La2CoO5 in Pnma / HSE06 / computed VBM–CBM gap: 0.13 eV
Tl2ZrTe3 in P21/m / r²SCAN+rVV10 / energy above the ground-state hull: 0.0 meV per atom / E_coh: 3.75 eV per atom / ρ: 7.39 g/cc / formation energy per atom including spin-orbit coupling: -0.671 eV per atom